Computed values

Q: What does r2SCAN+U give for monoclinic V3Mn3Ag2O12 (C2/c, monoclinic)?
A: The energy above hull is 2 meV/atom and the density is 4.87 g/cm³.

Q: What does r2SCAN with HSE06 band edges give for substitutional Ba on the Rb site in cubic PdRb2F6 (Fm-3m, cubic) (remark: further charges may be stable; Its formation energy is below zero at every Fermi level, so either the crystal takes up this defect in bulk, or a competing phase that would limit it isn't listed)?
A: The emission width at 300 K (hole capture at charge 0) is 0.73 eV.